DFT results

1. gas-phase elimination of N,N'-dimethylacetamidine from Rh(Me-amd)(CO)2 + CH3SH, forming Rh(CH3S)(CO)2, HMe-amd: N,N'-dimethylacetamidine, Me-amd: N,N'-dimethylacetamidinate: ωB97X-D3(BJ) Rh–S internuclear separation for the new bond in the first-listed product 2.26 Å, Rh–S Mayer bond order in the first product (new bond) 0.79, Hirshfeld atomic charge of rhodium in product 1 0.16 e, r(H–N) for the bond formed in the second product 1.00 Å, H–N Mayer bond order in the second product (new bond) 0.97